Calculated properties

At the GGA-PBEsol level, Lu₄S (#166) shows an elastic constant C33 of 131.7 GPa, an elastic constant C44 of 25.30 GPa, a Poisson's ratio (Hill average) of 0.271, a longitudinal speed of sound in a polycrystal of 3.160 km/s, a transverse speed of sound in a polycrystal of 1.770 km/s and an elastic Debye temperature of 200.8 K. At the PBEsol+SOC level, Sr2FeO2F2 (I4/mmm) (-3.6% uniaxial strain along [110]) shows a magnetic moment of 0.46 μB per atom. At the HSE06 level, CsZn₄BiAs₂ (#123) (+1% [001] uniaxial strain) (remark: doubtful) shows a calculated band gap of 0.20 eV. At the r2SCAN+D3(BJ) level, LaSbS2F2 (Pmn21) shows a formation energy of -2.40 eV per atom. At the GGA-PBEsol level, In2Ga2PAs3 (Pmm2) (remark: without LO-TO splitting) shows a highest zone-center phonon of 324 cm⁻¹. At the SG4 level, Ba3SrNb2O9 (P-3m1) shows a calculated smallest direct gap of 3.121 eV. At the r²SCAN level, Pb₂Hg₂Se₃Te (#156) shows a formation energy of -0.30 eV per atom. At the mBEEF level, SrPt₂Zn₃ (#191) shows a density of states within about 0.2 eV of the Fermi level of 0.325 states/eV per atom.